ωB97M-V/SMD//B3LYP-D4 with 12 explicit outer waters run on aqueous [Ba(C3H2O4)(H2O)6], dodecahedral, singlet, ligand bound by 2 carboxyl O; ligand, in any protonation state: malonate finished: net IAO charge on the outer-sphere waters = -0.12 e
ωB97M-V/SMD//B3LYP-D4 with 12 explicit outer waters run on [Ni(NH3)2(OH)(H2O)3]⁺(aq), octahedral, S = 1 finished: net IAO charge on the outer-sphere waters = 0.02 e
ωB97M-V/SMD//B3LYP-D4 with 12 explicit outer waters run on [Ga(C3H2O4)(H2O)4]⁺(aq), octahedral, singlet, ligand bound by 2 carboxyl O; ligand, in any protonation state: malonate finished: net IAO charge on the outer-sphere waters = 0.47 e
ωB97M-V/SMD//B3LYP-D4 with 12 explicit outer waters run on [Ga(H3SiO4)(OH)(H2O)4]⁺(aq), octahedral, singlet, ligand bound by 1 O, protonated at O ×3; ligand, in any protonation state: silicate finished: net IAO charge on the outer-sphere waters = 0.49 e
ωB97M-V/SMD//B3LYP-D4 with 12 explicit outer waters run on aqueous [NbOF2(OH)2(H2O)]⁻ ion, octahedrally coordinated, singlet spin state finished: net IAO charge on the outer-sphere waters = -0.12 e
ωB97M-V/SMD//B3LYP-D4 with 12 explicit outer waters run on aqueous [Ru(C2H4NO2)(H2O)4]²⁺, octahedral, doublet, ligand bound by 1 O on N and 1 carbonyl O, protonated at amide N; ligand, in any protonation state: acetohydroxamate finished: net IAO charge on the outer-sphere waters = 0.63 e
ωB97M-V/SMD//B3LYP-D4 with 12 explicit outer waters run on [Ti(C10H12N2O8)(H2O)] in water, pentagonal bipyramidal, singlet, ligand bound by 2 amine N and 4 carboxyl O; ligand, in any protonation state: ethylenediaminetetraacetate finished: net IAO charge on the outer-sphere waters = -0.04 e
ωB97M-V/SMD//B3LYP-D4 with 12 explicit outer waters run on aqueous [Co(C3H10N2)(H2O)4]²⁺, octahedral, quartet, ligand bound by 2 amine N; ligand, in any protonation state: 1,3-diaminopropane finished: net IAO charge on the outer-sphere waters = 0.41 e
ωB97M-V/SMD//B3LYP-D4 with 12 explicit outer waters run on [Ag(C2H3O2)(H2O)2] in water, T-shaped, singlet, ligand bound by 1 carboxyl O; ligand, in any protonation state: acetate finished: net IAO charge on the outer-sphere waters = -0.01 e
ωB97M-V/SMD//B3LYP-D4 with 12 explicit outer waters run on dication [AuCl(H2O)3]²⁺ in water, square-planar coordination, spin singlet finished: net IAO charge on the outer-sphere waters = 0.82 e
ωB97M-V/SMD//B3LYP-D4 with 12 explicit outer waters run on [CrCl(OH)(H2O)4]⁺(aq), octahedral structure, 2S + 1 = 4 finished: net IAO charge on the outer-sphere waters = 0.36 e
ωB97M-V/SMD//B3LYP-D4 with 12 explicit outer waters run on [Cu(H2P2O7)(H2O)5] in water, octahedral, doublet, ligand bound by 1 phosphoryl O, protonated at phosphoryl O ×2; ligand, in any protonation state: pyrophosphate finished: net IAO charge on the outer-sphere waters = 0.35 e
ωB97M-V/SMD//B3LYP-D4 with 12 explicit outer waters run on [Hf(C2F3O2)(OH)3(H2O)3] in water, capped octahedral, singlet, ligand bound by 1 carboxyl O; ligand, in any protonation state: trifluoroacetate finished: net IAO charge on the outer-sphere waters = 0.05 e
ωB97M-V/SMD//B3LYP-D4 with 12 explicit outer waters run on aqueous [Au(C3H3O4)(OH)]⁻, linear, singlet, ligand bound by 1 carboxyl O, protonated at carboxyl O; ligand, in any protonation state: malonate finished: net IAO charge on the outer-sphere waters = -0.32 e
ωB97M-V/SMD//B3LYP-D4 with 12 explicit outer waters run on [Cd(C6H4N3)(H2O)5]⁺(aq), octahedral, singlet, ligand bound by 1 ring N; ligand, in any protonation state: benzotriazole finished: net IAO charge on the outer-sphere waters = 0.31 e
ωB97M-V/SMD//B3LYP-D4 with 12 explicit outer waters run on [PtCl4(OH)2]²⁻ in aqueous solution, octahedrally coordinated, singlet spin state finished: net IAO charge on the outer-sphere waters = -0.49 e